| Formula | Symmetry | System | Theory | Remark | Result | observed |
|---|---|---|---|---|---|---|
| RuO2 | P42/mnm | (001) surface, 6.2 Å film | vdW-DF-C09 | - | WF 4.43 eV | RuO2 (P42/mnm): work function = 5 eV |
| HfNi$_{3}$ | No. 194 | $\mathrm{Zr_{Hf}}$ center, substitution level 1/6 | PBE | - | ΔE$_{sub}$ 0.20 eV | - |
| Au2BrI | Amm2 | Se substituting for Br, 1 in 8 | PBE+D3(BJ) | - | ΔE$_{sub}$ 0.97 eV | - |
| Ga3PSb2 | Imm2 | (100) surface, 8.3 Å film | HSE06@PBE | - | calculated minimum vertical band gap 1.554 eV | - |
| Ga5Sb4Bi | R3m | - | SevenNet-l3i5 (machine-learned potential) | - | Voigt–Reuss–Hill shear modulus 15.93 GPa; Hill-averaged Young's modulus 39.12 GPa; elastic tensor component C$_{11}$ 45.70 GPa; elastic tensor component C$_{12}$ 12.91 GPa; elastic tensor component C$_{13}$ 11.43 GPa; elastic tensor component C$_{33}$ 52.89 GPa | - |
| Cd₁₀Hg₂SeSTe₁₀ | P1 | - | PBEsol | - | formation energy -0.35 eV/atom | - |
| LiZnPTe$_{4}$ | No. 82 | - | PBEsol | - | conduction-band effective mass 0.67 m_0 | - |
| TaSnSe$_{4}$ | No. 10 | - | PET-OMat-S (machine-learned potential) | doubtful: it includes the strain energy of another functional's geometry | formation energy -0.54 eV/atom | - |
| ordered Sn$_{0.3125}$Ge$_{0.0625}$Si$_{0.625}$ | No. 3 | $\mathrm{Ga_{Sn}}$ center (site 2 of 4), substitution level 1/10 | SCAN | doubtful: it includes the strain energy of another functional's geometry | ΔE$_{sub}$ -0.11 eV | - |
| PbGeCSi | No. 160 | (11$\bar{2}$0)-oriented surface, d$_{slab}$ = 5.7 Å | PET-OMat-S (machine-learned potential) | - | surface energy σ 0.90 J m⁻² | - |
| La$_{2}$FeCoSi$_{2}$ | No. 115 | - | r2SCAN | - | DOS near E$_{F}$ (about ±0.4 eV) 0.507 states/eV per atom | - |
| Cd$_{2}$PCl | No. 156 | two-dimensional structure, 1 ML | r2SCAN+D3(BJ) | doubtful | valence band maximum below the vacuum level 4.40 eV | - |
| RuNiAl$_{2}$ | No. 123 | (110)-oriented surface, d$_{slab}$ = 4.2 Å | PBE | doubtful: it includes the strain energy of another functional's geometry | surface energy σ 2.04 J m⁻² | - |
| Zr$_{2}$Ag | No. 139 | - | PBE | doubtful: the k-mesh, or the interpolation on it, may be too coarse | DOS near E$_{F}$ (about ±0.4 eV) 0.711 states/eV per atom | - |
| titanium dioxide(B) | - | (100)-oriented surface, d$_{slab}$ = 11.7 Å | PBEsol | - | valence band maximum below the vacuum level 7.54 eV | TiO2 (anatase, I41/amd): ionisation energy = 7.3 eV (valence band maximum relative to vacuum) |
| MoSSe | P-3m1 | - | PET-OMat-S+D3(BJ) (machine-learned potential) | - | atomic volume 18.6 A^3/atom | - |
| ordered PbS$_{0.8}$Te$_{0.1}$Se$_{0.1}$ | No. 2 | - | PET-OMat-S (machine-learned potential) | - | transverse elastic wave velocity in the polycrystal 1.819 km s⁻¹; θ$_{D}$ from the mean sound velocity 198.3 K | - |
| D022 TaAl3 | I4/mmm | (100) surface, 7.7 Å film | RPBE | - | DOS near E$_{F}$ (about ±0.2 eV) 0.507 states/eV per atom | - |
| Ir$_{2}$SbAsS$_{2}$ | No. 4 | $\mathrm{Te_{Sb}}$ center, substitution level 1/4 | AM05 | - | calculated widest band gap in the vicinity of the Fermi level 1.015 eV; calculated gap between the highest occupied and lowest unoccupied levels 0.000 eV | - |
| FeCoB | No. 46 | $\mathrm{C_{B}}$ center, 12.5% C-doped | r2SCAN | - | DOS near E$_{F}$ (about ±0.4 eV) 0.513 states/eV per atom; spin polarisation in the vicinity of the Fermi level -50.59 %; cell spin magnetic moment 28.71 Bohr magnetons; highest spin magnetic moment among all atomic sites 2.433 Bohr magnetons | - |
| L1₁-ordered PtCu | - | $\mathrm{Pd_{Pt}}$ center, substitution level 1/16 | PET-OMat-S (machine-learned potential) | - | ΔE$_{sub}$ 0.15 eV | - |
| WGeSi | No. 107 | (100)-oriented surface, d$_{slab}$ = 8.2 Å | PBE | - | DOS near E$_{F}$ (about ±0.2 eV) 0.555 states/eV per atom | - |
| SnGe$_{2}$Sb$_{6}$S$_{3}$Te$_{9}$ | No. 8 | - | LDA | doubtful: it includes the strain energy of another functional's geometry | formation energy -0.17 eV/atom | - |
| CsKBrI | Pmm2 | neutral Br vacancy, under +1% of biaxial strain in the (100) plane (on the ordered crystal's own axes), 32-atom cell, from the pure elements | PBEsol+D3(BJ) | - | formation energy 5.07 eV | - |